First-principles data

Q: What does vdW-DF-cx give for Mg3BN3 (P4/mmm) (+3% biaxial strain in the (001) plane, other dimensions held)?
A: The lowest optical phonon at the zone centre (negative if imaginary) is 146.5 cm⁻¹.

Q: What does r2SCAN+D3(BJ)-ATM give for orthorhombic CaMg2CdO4 (Cmmm) (+3% biaxial strain parallel to (001), zero out-of-plane strain)?
A: The lowest optical phonon at the zone centre (negative if imaginary) is -100.3 cm⁻¹, the mean electronic relative permittivity is 3.755 and the long-wavelength refractive index (mean over directions) is 1.938.